When an O atom (bonded to 4 In; 2.60 Å from the defect) at interstitial H (charge +1; as a hydroxyl; nearest metals Zn at 2.5 Å, In at 2.7 Å, In at 2.8 Å, In at 2.8 Å and In at 3.4 Å) in amorphous In-Ga-Zn oxide (In:Ga:Zn = 10:1:1) is calculated with HSE06 on r²SCAN geometries (remark: such values missed their lab check; a learned potential made the glass), the C_Q(¹⁷O) is 3.06 MHz.

When the gas-phase ligand exchange Pt(CH3)3Cp + AlCl3 → Pt(CH3)3Cl + AlCpCl2 is calculated with r²SCAN-D4//ωB97X-D3(BJ) (remark: not checked against measurements), the ΔHTS (298 K, singlet, step 1 of 2, vs. separated reactants) is -25.1 kJ mol⁻¹.

We ran BEEF-vdW on rescaled rev-vdW-DF2 geometries on diffusion of O toward the bulk at the Al/Ni-terminated NiAl(110) surface (the most weakly bound atom of an adsorbed layer of 5.7 O atoms/nm² (4 per cell), with the others left on the surface, from its most stable site on the surface to that up to 2.15 Å deep) (remark: not checked against measurements; metastable, as a structure with another adatom moved lies lower; the saddle leads to a state with another adatom moved) and found that its ZPE-uncorrected overall barrier is 1.88 eV.

We ran DFT-HSE06 on a substitutional aluminum impurity at the lanthanum site neighboring an oxygen vacancy in hexagonal La2O3 [P-3m1, trigonal] (charge -2, spin 1, on the O site with 4 La at a mean 2.39 Å, about C1 symmetry, nucleus: O with 4 La at 2.32 to 2.43 Å, 4.65 Å from the atom with the most spin, mean of 2 alike) (remark: the ground state is unsure; probably depends on the cell's size) and found that its isotropic ¹⁷O hyperfine constant A_iso is -1.28 MHz, its axial component of the ¹⁷O hyperfine tensor, (A∥ − A_iso)/2 is -1.99 MHz, its ¹⁷O quadrupole coupling constant is 1.05 MHz, its asymmetry parameter of the electric-field-gradient (EFG) tensor is 0.71, its local spin population from Voronoi analysis is 0.080 electrons and its net p-electron spin within the atom's projector augmented-wave sphere is 0.015 electrons.

We ran RPBE//rev-vdW-DF2 on the elementary step SiH4* → SiH3* + H* on F-covered Ir(211) with 14.6 preadsorbed F atoms per nm² (1.09 nm² cell) (remark: the layer rearranges into a lower form than its reference; it may split as it lands; the layer has a lower arrangement that the search missed; counts from the reactant's rearranged layer; the top may be too high, as its layer is in a higher form than the reactant's; the barrier may be too low, as DFT didn't follow the whole path; the reactant is unbound in this method, so this means little) and found that its energy barrier for the surface reaction from the adsorbed initial state is 1.55 eV.

We ran rev-vdW-DF2 on MoOCl4 adsorbed on Si-terminated Mo3Si(110) precovered with 3.0 N(CH3)2 per nm² (1.35 nm² cell) (remark: this method missed its lab check on clean surfaces) and found that its adsorption energy (negative values indicate binding) is -3.10 eV and its ΔE_ads relative to the clean surface (positive = weaker adsorption) is 0.38 eV.

When an Si vacancy containing added H near the interface of HfO2 with the (001) face of Si (3.1 Å into the Si from interface 1, the upper (001) face of Si against HfO2) is calculated with DFT-HSE06 (remark: one site in one model; includes a wider rearrangement of the stack; the carrier is trapped on other atoms nearby; the passivant doesn't stay bonded at the defect; the defect moves or rebonds away from this site; its depth differs with its charge; not checked against measurements), the dissociation energy for release of a free H atom, defect charge q = +1 in both initial and final states is 2.75 eV.

When a C atom (bonded to H, 2 C and Ru, and to Zr of the surface) of intact adsorbed Ru(EtCp)2 on hydroxylated m-ZrO2(-111) at a bridging OH coverage of 4.5 nm⁻² (coverage 0.75 per nm²) is calculated with r²SCAN on r²SCAN+rVV10 geometries, the Bader effective charge of carbon in the ground state is -0.26 e, the Bader charge of C with the core hole (hole charge included) is -1.28 e and the change in adsorbate Bader electron population from the ground state to the core-hole state (overestimates electron transfer) is 0.09.

We ran LAK ΔSCF on r²SCAN geometries on an O atom (bonded to 1 Ta at 1.99 Å and 2 Hf at 2.11 to 2.34 Å; 2.6 Å from the defect's centre; 1.9 Å into the amorphous HfO2 from the electrode's outer plane) at O on N's site (0.9 Å outside the electrode's outer plane) in a stack of amorphous HfO2 capacitor with TaN(001) electrodes and 4.8 excess O atoms per nm² (remark: atoms' shifts narrowly missed their lab check; one small model of the interface; the stack has a lower, rebuilt form) and found that its change in the same atom's O 1s binding energy on introducing the defect is -0.18 eV.

When substitutional aluminum neighboring substitutional aluminum in cubic diamond (C) (charge +1, spin 1/2, about Cs symmetry, nucleus: C with 4 C at 1.53 to 1.54 Å, 2.4 Å from the atom with the most spin, mean of 2 alike) is calculated with DFT-HSE06, the smallest-magnitude principal component of the carbon-13 HFC tensor is 10.8 MHz, the intermediate-magnitude principal value of the ¹³C hyperfine tensor is 11.0 MHz, the largest-magnitude principal value of the ¹³C hyperfine tensor is 26.4 MHz and the part of the ¹³C hyperfine constant a_iso due to core-electron spin polarization is -5.25 MHz.

We ran transition-state theory on HSE06//r²SCAN+rVV10 with r²SCAN+rVV10's prefactor on a single Sb atom adsorbed on monolayer 1T-SnS2 (remark: the same calculation in r2SCAN+rVV10 missed its lab check on barriers; the program warned about an electronic state; only a scale, as the barrier is under 3 kT) and found that its surface-diffusion hop rate per path, lowest-barrier direction, 400 °C is 8.6e+11 s⁻¹.

We ran HSE06 ΔSCF on an Al atom (bonded to 5 O at 1.82 to 2.06 Å; 2.3 Å from the defect's centre; 5.5 Å into the amorphous Al2O3 from the other interface) at an O vacancy (charge +2; 4.2 Å into the amorphous Al2O3 from the interface) in a stack of amorphous Al2O3 on amorphous In3GaZn2O8 (remark: atoms' shifts narrowly missed their lab check; one small model of the interface; includes a wider rearrangement of the stack; an unsure alignment; the frozen core made Al's shifts 12% off in test molecules) and found that its Al 2p core-level shift with respect to the mean binding energy in the interior of a-Al2O3 without the defect is 0.95 eV.

When the reaction 5 TiCpCl3(g) + 31/2 Si2H6(g) → Ti5Si3(s) + 5 cyclo[CH(SiH3)CHCHCHCH](g) + 15/2 SiCl2(g) + 8 H2(g) + 31/2 SiH4(g) is calculated with optB88-vdW//rev-vdW-DF2 (remark: this method missed its lab check, putting depositions too far uphill), the reaction energy (electronic) is 15.13 eV, the reaction free energy at 200 °C with each gas at 1 bar is 5.31 eV, the reaction free energy at 300 °C with each gas at 1 bar is 3.49 eV and the reaction free energy at 400 °C with each gas at 1 bar is 1.71 eV.

We ran binary-encounter-Bethe (BEB) theory on G0W0 levels//ωB97X-D3(BJ) on gaseous Co(CF3)(CO)4 (name: tetracarbonyl(trifluoromethyl)cobalt) (remark: not checked against measurements) and found that its Maxwell-averaged electron ionisation rate coefficient ⟨σv⟩ at Te = 2 eV is 2.5e-16 m³/s, its Maxwell-averaged electron ionisation rate coefficient ⟨σv⟩ at Te = 3 eV is 2.1e-15 m³/s, its Maxwell-averaged electron ionisation rate coefficient ⟨σv⟩ at Te = 5 eV is 1.5e-14 m³/s and its Maxwell-averaged electron ionisation rate coefficient ⟨σv⟩ at Te = 10 eV is 9.8e-14 m³/s.

When an O atom (bonded to 2 In and 2 Ga; 2.63 Å from the defect) at an O vacancy holding one H (charge +1; as H on metal; the missing O was bonded to 3 Ga; nearest metals Ga at 1.7 Å, Ga at 2.0 Å, Ga at 2.3 Å, Ga at 3.3 Å and In at 3.5 Å) in indium gallium oxide (amorphous, 1 In per 1 Ga) is calculated with HSE06 on r²SCAN geometries (remark: such values missed their lab check; a learned potential made the glass), the C_Q(¹⁷O) is 3.00 MHz.

When argon replacing rhodium at the pure edge (1/2)⟨110⟩ dislocation in Rh [Fm-3m, cubic] (Burgers vector 1/2⟨110⟩, line along ⟨112⟩, glide plane (111), one defect per 9.3 Å of line) is calculated with DFT-PBEsol, the Ar nearest-neighbour distance at the dislocation core is 2.62 angstrom, the q_Löwdin(Ar) at the dislocation core is 0.28 e, the core-centre distance of the minimum-energy site is 3.1 angstrom and the percentage excess in Voronoi volume at its preferred site in the pristine core is 6.7 %.

When α-Ga2O3 (R-3c) with Ta on 6.25% of the Ga sites (2.6×10²¹ cm⁻³) (periodic array of neutral dopants, at the undoped r2SCAN lattice, no spin-orbit coupling) is calculated with DFT-r2SCAN (remark: not checked against measurements; dopant states pin the Fermi level, so the carrier count is an estimate), the tantalum character of the conduction band edge is 1.2 % and the Ec(minority spin) − Ec(majority spin) is 0.048 eV.

When a substitutional germanium impurity at the aluminum site neighboring a substitutional oxygen impurity at the nitrogen site in wurtzite AlN [P63mc, hexagonal] (charge -2, atom: Ge with 3 N at 2.11 to 2.52 Å and 2 Al at 2.70 Å, part of the defect) is calculated with r²SCAN ΔSCF (remark: such values missed their lab check), the Ge 2p core-level binding energy shift relative to substitutional Ge on the Al site in charge state +1 is -4.66 eV, the initial-state contribution to the Ge 2p core-level shift relative to substitutional Ge on the Al site in charge state +1 is -4.07 eV and the final-state component of the Ge 2p CLS (vs. Ge_Al with q = +1) is -0.59 eV.

We ran ωB97M-V/SMD//B3LYP-D4 on the aqueous TaO(OH)2-OTaO(OH)2 + OH⁻ reaction (Ta–O cleavage, Ta2O5 cluster model) (3 further explicit waters, etchant at 1 mol/L, hydrolysis) (remark: this method missed its lab check; the change with temperature is unreliable; the metal has fewer neighbors than in many solids, so may react far more easily than its film; the metal may hold too few waters; ωB97M-V's barriers on metals are below measured ones; forms with a further bridge, which can be much lower, were left out) and found that its Gibbs free energy of activation ΔG‡ at 80 °C for the greatest climb from the reactants or any previously reached minimum is 53.6 kJ mol⁻¹ and its log₁₀(k_TST/s⁻¹) per bond (80 °C, [etchant] = 1 M) is 4.9.

We ran r²SCAN+rVV10 on the band of the bend of OH bonded to two Zn (the lower in wavenumber of 2 such; one mode per cell) at the reacting site after the step O-H* + O-AlMe2* → (O)2AlMe* + CH4 (earlier: AlMe3 monomer binds at O-H and loses Me as CH4) on amorphous InGaZnO4 with 6.9 OH per nm² (1.2 nm² cell) (remark: such values missed their lab check in r2SCAN+rVV10; one small patch, and a learned potential made the glass; noisy force constants; the product may have lower forms) and found that its ω_harm is 696 cm-1 and its harmonic frequency of the deuterated isotopologue (D replacing H) is 506 cm-1.

We ran r²SCAN+rVV10//rev-vdW-DF2 on the reaction AlH3(N(CH3)3)* → AlH2(N(CH3)3)* + H* on Al-terminated Al3Ti(110) precovered with 10.0 Cl per nm² (1.4 nm² cell) (remark: the same calculation in rev-vdW-DF2 missed its lab check on clean surfaces' barriers; the layer has a lower arrangement that the search missed; the surface itself rearranges; the layer rearranges into a higher form than its reference, and a lower one may exist; may include a further rebuilding of the surface; any barrier to entering the layer is left out; no saddle, and the path may rise further) and found that its E_max(proposed path) − E(gas-phase reactant) is -0.61 eV.

When the reaction Ni(CH2CHCH2)(Cp)* → Ni(Cp)* + CH2CHCH2* on Ni-terminated δ-Ni2Si(100) (axes b < a < c) precovered with 7.6 H per nm² (1.05 nm² cell) is calculated with harmonic transition-state theory on rev-vdW-DF2 (remark: this method missed its lab check on clean surfaces' barriers; the layer rearranges into a higher form than its reference, and a lower one may exist; close to its periodic image, so may depend on the cell's size; a lower path may have been missed; only an estimate, as no saddle converged; may be too fast, as any rise to the separated fragments isn't counted), the base-10 logarithm of the reaction probability per incident gas molecule at 300 °C, if not blocked by the layer is 0.0.

We ran DFT-r2SCAN on α-Ga2O3 (R-3c) with Sb at 3.12% of the Ga positions and a dopant density of 1.3 × 10²¹ /cm³ (periodic array of neutral dopants, at the undoped r2SCAN lattice) (remark: not checked against measurements) and found that its average linear lattice strain if the cell were allowed to relax is 0.504 %, its lattice strain Δc/c₀ at zero stress is 0.123 %, its basal-plane strain upon cell relaxation is 0.694 %, its doping-induced linear strain coefficient β (ε = βN) is 3.89 Å^3 and its calculated lattice-strain contribution to the doping-induced band gap change is -0.177 eV.

When the etch step (*N)SiF3 + Cl(g) → *N• + SiClF3(g) (Cl• breaking the last Si-N back bond, from the Si side; once the site has reacted with 2 HF) on amorphous Si3N4 with 4.3 F and 4.3 NH per nm² (at a site where one Si atom starts bonded to F at 1.57, F at 1.58, F at 1.58, N at 1.67 Å, 1.16 nm² cell) is calculated with rev-vdW-DF2//r²SCAN+rVV10 (remark: r2SCAN+rVV10 missed its lab check on barriers; a higher saddle may lie on the way; its edge-sharing tetrahedra may be unusually reactive; one patch of a glass that a learned potential made; one site of one small amorphous model; semilocal DFT tends to lower or remove radicals' barriers; the surface is metastable, as it has a lower form), the intrinsic activation energy (relative to the adsorbed reactant) is 1.11 eV and the effective barrier including desorption, defined as the largest rise from any state to a later state is 1.49 eV.